According to r2SCAN+rVV10, C28H32NiP2S2 (No. 2) has an electron occupation of the 3d subshell per nickel atom of 8.8, an occupied Ni 3d band centre relative to the VBM of -1.31 eV, an electron occupation of the 2p subshell per carbon atom of 3.2, an electron occupation of the 3p subshell per phosphorus atom of 2.9, an electron occupation of the 1s subshell per hydrogen atom of 0.7 and an occupied H 1s band centre relative to the VBM of -6.40 eV. At the r2SCAN meta-GGA level, LaPtCuIn2 (No. 129) shows an electron occupation of the 5d subshell per lanthanum atom of 2.0, an E_F-referenced center of mass of the occupied La 5d partial DOS of -2.23 eV, an electron occupation of the 4f subshell per lanthanum atom of 0.2, an E_F-referenced center of mass of the occupied La 4f partial DOS of -1.58 eV, an electron occupation of the 5d subshell per platinum atom of 9.0 and an E_F-referenced center of mass of the occupied Pt 5d partial DOS of -3.19 eV. According to r2SCAN meta-GGA, Ba2Ca(BO3)2 (C2/m) has an electron occupation of the 5p subshell per barium atom of 5.9, an occupied Ba 5p band centre relative to the VBM of -10.63 eV, an electron occupation of the 2p subshell per boron atom of 1.1, an occupied B 2p band centre relative to the VBM of -3.84 eV, an electron occupation of the 2p subshell per oxygen atom of 5.2 and an occupied O 2p band centre relative to the VBM of -2.19 eV. At the r2SCAN+rVV10 level, RbInBr6 (P1) shows an electron occupation of the 4p subshell per rubidium atom of 6.0, an occupied Rb 4p band centre relative to the VBM of -9.47 eV, an electron occupation of the 5s subshell per indium atom of 0.9, an occupied In 5s band centre relative to the VBM of -5.78 eV, an electron occupation of the 5p subshell per indium atom of 1.5 and an electron occupation of the 4p subshell per bromine atom of 5.3. According to r2SCAN meta-GGA, Ba3Sn2Ge2 (No. 71) has an electron occupation of the 4s subshell per germanium atom of 1.5, an E_F-referenced center of mass of the occupied Ge 4s partial DOS of -8.58 eV, an electron occupation of the 4p subshell per germanium atom of 3.2 and an E_F-referenced center of mass of the occupied Ge 4p partial DOS of -2.77 eV. At the r2SCAN meta-GGA level, K4O(NO2)2 (No. 68) shows an electron occupation of the 3p subshell per potassium atom of 6.0, an occupied K 3p band centre relative to the VBM of -14.19 eV, an electron occupation of the 2p subshell per nitrogen atom of 2.5, an occupied N 2p band centre relative to the VBM of -8.71 eV, an electron occupation of the 2p subshell per oxygen atom of 4.4 and an occupied O 2p band centre relative to the VBM of -4.71 eV. At the r2SCAN meta-GGA level, AgGa4Al (No. 15) shows an electron occupation of the 3p subshell per aluminum atom of 1.9 and an E_F-referenced center of mass of the occupied Al 3p partial DOS of -4.18 eV. At the r2SCAN meta-GGA level, La2Au5Zn5 (No. 47) shows an electron occupation of the 3d subshell per zinc atom of 10 and an E_F-referenced center of mass of the occupied Zn 3d partial DOS of -7.55 eV. According to r2SCAN+U, CaCr4O8 (No. 166) has an electron occupation of the 3d subshell per chromium atom of 4.0, an E_F-referenced center of mass of the occupied Cr 3d partial DOS of -2.74 eV, an electron occupation of the 2p subshell per oxygen atom of 5.0 and an E_F-referenced center of mass of the occupied O 2p partial DOS of -3.49 eV. According to r2SCAN+rVV10, C30H30Dy2N2O16 (P-1) has an electron occupation of the 2p subshell per carbon atom of 2.6, an occupied C 2p band centre relative to the VBM of -4.50 eV, an electron occupation of the 2p subshell per oxygen atom of 4.7 and an occupied O 2p band centre relative to the VBM of -2.85 eV. At the r2SCAN meta-GGA level, Ti2Ni2PdPtAl2 (P-4m2) shows an electron occupation of the 3d subshell per titanium atom of 2.8, an E_F-referenced center of mass of the occupied Ti 3d partial DOS of -2.67 eV, an electron occupation of the 3d subshell per nickel atom of 8.9, an E_F-referenced center of mass of the occupied Ni 3d partial DOS of -2.06 eV, an electron occupation of the 4d subshell per palladium atom of 9.2 and an E_F-referenced center of mass of the occupied Pd 4d partial DOS of -4.37 eV. According to r2SCAN meta-GGA, Mn2Pt3Ga (No. 12) has an electron occupation of the 4p subshell per gallium atom of 2.5 and an E_F-referenced center of mass of the occupied Ga 4p partial DOS of -4.57 eV. According to r2SCAN+U, Na3TiV2O6 (No. 12) has an electron occupation of the 3d subshell per titanium atom of 1.9, an occupied Ti 3d band centre relative to the VBM of -5.44 eV, an electron occupation of the 3d subshell per vanadium atom of 3.3, an occupied V 3d band centre relative to the VBM of -1.98 eV, an electron occupation of the 2p subshell per oxygen atom of 5.1 and an occupied O 2p band centre relative to the VBM of -4.67 eV. According to r2SCAN meta-GGA, Ti2RhIr (No. 225) has an electron occupation of the 3d subshell per titanium atom of 2.8, an E_F-referenced center of mass of the occupied Ti 3d partial DOS of -3.07 eV, an electron occupation of the 4d subshell per rhodium atom of 8.3, an E_F-referenced center of mass of the occupied Rh 4d partial DOS of -3.54 eV, an electron occupation of the 5d subshell per iridium atom of 8.0 and an E_F-referenced center of mass of the occupied Ir 5d partial DOS of -4.05 eV. At the r2SCAN meta-GGA level, CaMg2Cu (Cmcm) shows an electron occupation of the 3d subshell per copper atom of 9.9 and an E_F-referenced center of mass of the occupied Cu 3d partial DOS of -3.07 eV. At the r2SCAN meta-GGA level, Mg2In3Bi (P-1) shows an electron occupation of the 5s subshell per indium atom of 1.3, an E_F-referenced center of mass of the occupied In 5s partial DOS of -5.05 eV, an electron occupation of the 5p subshell per indium atom of 2.1, an E_F-referenced center of mass of the occupied In 5p partial DOS of -3.07 eV, an electron occupation of the 6s subshell per bismuth atom of 1.9 and an E_F-referenced center of mass of the occupied Bi 6s partial DOS of -11.14 eV. According to r2SCAN+U, TlNpF5 (Immm) has an electron occupation of the 6s subshell per thallium atom of 1.9, an occupied Tl 6s band centre relative to the VBM of -2.48 eV, an electron occupation of the 6p subshell per thallium atom of 0.3, an occupied Tl 6p band centre relative to the VBM of -3.94 eV, an electron occupation of the 6d subshell per neptunium atom of 1.1 and an occupied Np 6d band centre relative to the VBM of -4.46 eV. At the r2SCAN+rVV10 level, TlScCl4 (No. 13) shows an electron occupation of the 6s subshell per thallium atom of 1.9, an occupied Tl 6s band centre relative to the VBM of -2.87 eV, an electron occupation of the 6p subshell per thallium atom of 0.7, an electron occupation of the 3d subshell per scandium atom of 1.5, an electron occupation of the 3p subshell per chlorine atom of 5.4 and an occupied Cl 3p band centre relative to the VBM of -1.92 eV. According to r2SCAN+rVV10, Cs2RbInAs2 (No. 72) has an electron occupation of the 5p subshell per cesium atom of 5.9, an occupied Cs 5p band centre relative to the VBM of -9.61 eV, an electron occupation of the 4p subshell per rubidium atom of 6.0, an occupied Rb 4p band centre relative to the VBM of -12.08 eV, an electron occupation of the 5s subshell per indium atom of 1.1 and an occupied In 5s band centre relative to the VBM of -5.14 eV. According to r2SCAN+rVV10, Ac2SnCl2 (P-3m1) has an electron occupation of the 6d subshell per actinium atom of 1.7, an occupied Ac 6d band centre relative to the VBM of -2.60 eV, an electron occupation of the 5f subshell per actinium atom of 0.3, an occupied Ac 5f band centre relative to the VBM of -2.99 eV, an electron occupation of the 5s subshell per tin atom of 1.3 and an occupied Sn 5s band centre relative to the VBM of -6.14 eV. At the r2SCAN meta-GGA level, Ba2LaBiO6 (I4/m) shows an electron occupation of the 5p subshell per barium atom of 5.9, an occupied Ba 5p band centre relative to the VBM of -10.75 eV, an electron occupation of the 5d subshell per lanthanum atom of 1.4, an occupied La 5d band centre relative to the VBM of -1.98 eV, an electron occupation of the 4f subshell per lanthanum atom of 0.3 and an occupied La 4f band centre relative to the VBM of -1.00 eV. According to r2SCAN+rVV10, Tl2U3S8 (No. 12) has an electron occupation of the 3p subshell per sulfur atom of 4.4 and an E_F-referenced center of mass of the occupied S 3p partial DOS of -2.80 eV. According to r2SCAN meta-GGA, K2U3O8(IO3)4 (P-1) has an electron occupation of the 3p subshell per potassium atom of 6.0, an occupied K 3p band centre relative to the VBM of -11.02 eV, an electron occupation of the 6d subshell per uranium atom of 1.7, an occupied U 6d band centre relative to the VBM of -3.31 eV, an electron occupation of the 5f subshell per uranium atom of 2.6 and an occupied U 5f band centre relative to the VBM of -1.82 eV. At the r2SCAN+rVV10 level, CsTlO (No. 12) shows an electron occupation of the 2p subshell per oxygen atom of 5.0 and an occupied O 2p band centre relative to the VBM of -1.74 eV. According to r2SCAN+rVV10, Sc(NH3)2Cl3 (No. 2) has an electron occupation of the 3p subshell per chlorine atom of 5.5 and an occupied Cl 3p band centre relative to the VBM of -1.11 eV. At the r2SCAN meta-GGA level, La2Cu3GaSn4 (No. 115) shows an electron occupation of the 5d subshell per lanthanum atom of 2.2, an E_F-referenced center of mass of the occupied La 5d partial DOS of -2.61 eV, an electron occupation of the 4f subshell per lanthanum atom of 0.2, an E_F-referenced center of mass of the occupied La 4f partial DOS of -1.56 eV, an electron occupation of the 3d subshell per copper atom of 9.7 and an E_F-referenced center of mass of the occupied Cu 3d partial DOS of -3.49 eV. According to r2SCAN meta-GGA, ScPd3Cu2 (No. 65) has an electron occupation of the 3d subshell per scandium atom of 1.7, an E_F-referenced center of mass of the occupied Sc 3d partial DOS of -3.04 eV, an electron occupation of the 4d subshell per palladium atom of 9.4, an E_F-referenced center of mass of the occupied Pd 4d partial DOS of -3.36 eV, an electron occupation of the 3d subshell per copper atom of 9.8 and an E_F-referenced center of mass of the occupied Cu 3d partial DOS of -2.38 eV. At the r2SCAN meta-GGA level, YSc5Au6 (No. 71) shows an electron occupation of the 4d subshell per yttrium atom of 2.3, an E_F-referenced center of mass of the occupied Y 4d partial DOS of -2.68 eV, an electron occupation of the 3d subshell per scandium atom of 1.8, an E_F-referenced center of mass of the occupied Sc 3d partial DOS of -2.40 eV, an electron occupation of the 5d subshell per gold atom of 9.6 and an E_F-referenced center of mass of the occupied Au 5d partial DOS of -5.17 eV. At the r2SCAN+rVV10 level, C6H10FNO4 (P-1) shows an electron occupation of the 2p subshell per nitrogen atom of 3.8, an occupied N 2p band centre relative to the VBM of -4.63 eV, an electron occupation of the 2p subshell per fluorine atom of 5.3 and an occupied F 2p band centre relative to the VBM of -4.54 eV. At the r2SCAN+U+rVV10 level, In2VBr5 (Fmm2) shows an electron occupation of the 5s subshell per indium atom of 1.9, an occupied In 5s band centre relative to the VBM of -2.37 eV, an electron occupation of the 5p subshell per indium atom of 0.8, an electron occupation of the 3d subshell per vanadium atom of 3.5, an occupied V 3d band centre relative to the VBM of -1.95 eV and an electron occupation of the 4p subshell per bromine atom of 5.4. At the r2SCAN meta-GGA level, Rh2Pd4Pt5 (C2/m) shows an electron occupation of the 4d subshell per rhodium atom of 8.1, an E_F-referenced center of mass of the occupied Rh 4d partial DOS of -2.71 eV, an electron occupation of the 4d subshell per palladium atom of 9.2, an E_F-referenced center of mass of the occupied Pd 4d partial DOS of -2.91 eV, an electron occupation of the 5d subshell per platinum atom of 8.9 and an E_F-referenced center of mass of the occupied Pt 5d partial DOS of -3.32 eV. According to r2SCAN meta-GGA, Mn2IrGa (No. 123) has an electron occupation of the 4p subshell per gallium atom of 2.6 and an E_F-referenced center of mass of the occupied Ga 4p partial DOS of -4.14 eV.